First-principles data

single gas-phase pair of neutral Co and Cu atoms, lowest-energy spin-unrestricted solution found | scalar-relativistic r²SCAN | ⟨S²⟩(R = 0.25 Å): 6.02 | ⟨S²⟩(R = 0.3 Å): 0.02 | ⟨S²⟩(R = 0.35 Å): 0.15 | ⟨S²⟩(R = 0.4 Å): 2.01 | ⟨S²⟩(R = 0.45 Å): 0.00 | ⟨S²⟩(R = 0.5 Å): 2.01
amorphous 10:1:1 indium-gallium-zinc oxide, O atom (bonded to 3 In and 1 Zn at 2.11 to 2.18 Å), sample 1, generated by quenching, no defect introduced | r²SCAN with semicore states (remark: such values missed their lab check; a learned potential made the glass) | ¹⁷O NMR quadrupolar coupling parameter C_Q: 1.71 MHz